Compound & Case & Method & Remark & Greatest recoil energy of any of the slab's Cu atoms [eV] \\
\hline
uncovered Cu(111) substrate & one impact of a neutral 5 eV O atom, normal incidence, impact parameters 0.71 Å and 1.90 Å to two topmost Cu atoms, T = 0 K & r2SCAN molecular dynamics & the total energy wasn't well conserved; one trajectory, not a mean & 2.91 \\